ScZr3Sn2 [P-4m2], Sb substituting for Sn, 1 in 8
functional: BEEF-vdW
remark: doubtful: it includes the strain energy of another functional's geometry
substitution energy: -0.55 eV

TiRhPtAu [I-4m2], (100)-oriented surface, 11.9 Å film
functional: r2SCAN
mean NN distance: 2.690 Å
separation of the film's two opposite outermost atomic planes: 10.31 Å
shortest interatomic contact: 2.618 Å

Y2Sc4Sn3O2 [I4/mmm]
functional: optB88-vdW
D(E) averaged from about 0.4 eV below to about 0.4 eV above E_F: 0.548 states/eV per atom

Hf2NiC [Cmcm]
functional: mBEEF
remark: doubtful: it includes the strain energy of another functional's geometry
ΔE_f: -0.76 eV atom⁻¹

Na2BSO4F3 [P-1], Pb_Na defect (next to 3 F and 3 O), 1 in 8
functional: optPBE-vdW
cell spin magnetic moment: 1 Bohr magnetons
largest local magnetic moment (spin contribution): 0.335 Bohr magnetons

SrAl2S4 [I422]
functional: PET-OMat-S (machine-learned potential)
incompressibility: 36 GPa

AcZnAsO [P4/nmm], (100)-oriented surface, 6.2 Å film
functional: HSEsol
remark: doubtful: it includes the strain energy of another functional's geometry
surface energy: 0.99 J m-2

Ru2Ni3CuAl6 [P4mm], neutral Ru vacancy (site 2 of 2), 48-atom cell, from the pure elements
functional: HSE06
remark: doubtful: it includes the strain energy of another functional's geometry
defect formation energy: 1.80 eV

PtPdNi3 [C2/m]
functional: r2SCAN
unit-cell edge length a: 8.458 Å
b lattice parameter: 2.655 Å
lattice constant c: 11.40 Å

Na2AgCl3 [Immm], (100)-oriented surface, 7.9 Å film
functional: PET-MAD-S 1.6 (machine-learned potential)
surface energy: 0.38 J m-2

La3YSb4 [Cmmm], O_i[0] defect, 32-atom cell, from the pure elements
functional: PBEsol
defect formation energy: -2.64 eV

Nb5Al3 [I4/mcm], (101)-oriented surface, 9.1 Å film
functional: vdW-DF3-opt2
WF: 4.33 eV